Calculated properties

DFT-PBEsol predicts that Sr3ZnBi2O9 (space group P-3m1) has a volume of 14.0 Å³/atom.
HSE06+D3 gives Cd2Al2Se3Te2 (space group #164) a calculated band gap of 1.81 eV.
DFT (LDA) gives InAl3S4 (space group #186) ((0001) biaxial strain, ε_∥ = +3%, ε_⊥ = 0) a calculated smallest direct gap of 1.486 eV.
GAM predicts that C16H10ZnN4O2 (space group #2) (+2.4% strain along [100], no Poisson relaxation) (remark: doubtful) has an electron effective mass of 5.29 m_e.
SevenNet-0 (machine-learned potential) gives MnRh2In (space group P4/mmm) (-1% biaxial strain in the (001) plane) an energy relative to the unstrained cell of 1.009 meV/atom and a mean in-plane stress, positive in tension of -0.995 GPa.
hybrid DFT (HSE06) predicts that GaAl4As4Sb (space group #119) has a calculated smallest direct gap of 1.620 eV.
DFT-PBEsol predicts that Rh5Co (space group P-3m1) has a magnetic moment of 0.31 μB/atom.
DFT (r2SCAN) gives Ga4AlBAs6 (space group #156) ((11-20) biaxial strain, ε_∥ = +2%, ε_⊥ = 0) an energy relative to the unstrained cell of 9.954 meV/atom and a mean in-plane stress, positive in tension of 3.570 GPa.
hybrid DFT (HSE06) gives Y2Sc2BiSe3 (space group #65) a lowest optical phonon at the zone centre (negative if imaginary) of 46.75 cm⁻¹.
DFT-PBEsol gives Nb7Ni (space group #166) an elastic constant C33 of 257.3 GPa, an elastic constant C44 of 57.67 GPa, a Poisson's ratio (Hill average) of 0.369, a longitudinal speed of sound in a polycrystal of 5.388 km/s, a transverse speed of sound in a polycrystal of 2.458 km/s and an elastic Debye temperature of 322.9 K.
MVS predicts that BaAg2Ge2 (space group I4/mmm) has a calculated band gap of 0.00 eV.
DFT-PBEsol gives SrCaN4 (space group #5) a formation energy of -0.63 eV/atom.
MACE-MPA-0 (machine-learned potential) gives AgAlGeO4 (space group I-4) a volume of 15.1 Å³/atom.
LDA (VWN) predicts that YHfPt2 (space group P4/mmm) has a density of states within about 0.2 eV of the Fermi level of 0.762 states/eV per atom and a mean Fermi velocity of 4.493 10⁵ m/s.
revTPSS gives AuIn2 (space group I4/mcm) (remark: doubtful: it includes the strain energy of another functional's geometry) a formation energy of -0.16 eV/atom. As measured, AuIn2 (Fm-3m) has a formation enthalpy of -18 kcal/mol (298.15 K).
MACE-MPA-0 (machine-learned potential) predicts that Pb3HfTi2O9 (space group #6) (remark: without LO-TO splitting) has a highest zone-center phonon of 808 cm-1.
DFT (LDA) gives Pb3CdSe4 (space group #139) a reflectance at 589 nm of 57.40 %, a refractive index at 589 nm of 5.240, a refractive index at 193 nm of 1.135 and an extinction coefficient at 193 nm of 1.604.
DFT (r2SCAN) gives Cd4S3Se (space group #7) a volume of 26.3 Å³/atom.
rMS-RPBEl gives SnAl2GeP4 (space group #42) a density of states within about 0.2 eV of the Fermi level of 0.118 states/eV per atom.
hybrid DFT (HSE06) predicts that RbAg2AuS2 (space group #15) has a calculated band gap of 2.79 eV.
rVV10 gives C6H3F3 (space group #15) an electron effective mass of 3.09 m_e.
DFT-PBEsol predicts that CaHgGe (space group #129) has a volume of 23.5 Å³/atom.
ωB97X predicts that hexagonal germanium dioxide has a calculated smallest direct gap of 10.65 eV. Measurements on GeO2 (P3121) find a band gap of 6.6 eV (hexagonal, quartz type).
hybrid DFT (HSE06) gives NbFe4Co (space group #216) (remark: doubtful) a formation energy of 0.08 eV/atom.
hybrid DFT (HSE06) predicts that Ti5MoCu4 (space group #123) (remark: doubtful) has a volume of 14.9 Å³/atom.
DFT (r2SCAN) predicts that CaAu3Ni2 (space group #191) (at the lattice parameters of BaAu3Ni2) has a magnetic moment of 0.09 μB/atom.
r²SCAN0 gives MgAgGaSe3 (space group #8) a calculated smallest direct gap of 2.252 eV.
PET-OMat-S (machine-learned potential) predicts that RuIr3Ni4Ge4 (space group #156) has a formation energy of -0.13 eV/atom.
PET-OMat-S (machine-learned potential) predicts that Ni6BBi2 (space group #225) has a shear modulus (Hill average) of 4.83 GPa, a Young's modulus (Hill average) of 14.32 GPa, an elastic constant C11 of 129.9 GPa, an elastic constant C12 of 129.1 GPa, an elastic constant C44 of 14.13 GPa and a Poisson's ratio (Hill average) of 0.481.
PET-OMat-S (machine-learned potential) gives CdZn3SeTe3 (space group #38) a lowest optical phonon at the zone centre (negative if imaginary) of 26.57 cm⁻¹.
DFT (r2SCAN) predicts that Sc6Si2BC (space group C2/m) has a formation energy of -0.60 eV/atom.
vdW-DF-cx gives Ga2B2N3Sb (space group #156) a density of states within about 0.2 eV of the Fermi level of 0.181 states/eV per atom.